CaF2(111)/TeO3(0001) stack, lattice match 2 by r2SCAN+rVV10 with HSE06 band edges => valence band lineup (CaF2 measured from TeO3) 1.13 eV, conduction band lineup (CaF2 measured from TeO3) 7.47 eV
P21/c SrNb2O6(011) on P4mm BaTiO3(100) by r2SCAN+rVV10 with HSE06 band edges => valence band lineup (SrNb2O6 measured from BaTiO3) -0.465 eV, conduction band lineup (SrNb2O6 measured from BaTiO3) 0.761 eV
CaTe(100)/AlN(10-10) stack by r2SCAN+rVV10 with HSE06 band edges => valence band lineup (CaTe measured from AlN) 1.85 eV, conduction band lineup (CaTe measured from AlN) -1.77 eV
AgAlSe2(103)/AgInSe2(103) stack by r2SCAN+rVV10 with HSE06 band edges => valence band lineup (AgAlSe2 measured from AgInSe2) -0.401 eV, conduction band lineup (AgAlSe2 measured from AgInSe2) 1.03 eV